Simulation summary

1. interstitial C near the interface of SiO2 on the polar faces of 4H-SiC (model 3), 1.9 Å into the 4H-SiC from interface 1, the Si face, (0001), of 4H-SiC against SiO2, bonded to 1 C + 2 Si at charge +2, bonded to 4 Si at charge -2: HSE06 (remark: one site in one model; the defect moves or rebonds away from this site; its depth differs with its charge; this method missed its lab check; includes rebonding) vertical transition level for charge 0 to -1 above the VBM of 4H-SiC 2.79 eV, E_relax after vertical transition (0 → -1) 0.72 eV, vertical transition level for charge -1 to 0 above the VBM of 4H-SiC 1.45 eV, E_relax after vertical transition (-1 → 0) 0.62 eV, ΔQ (0/-1) 3.2 amu^½ Å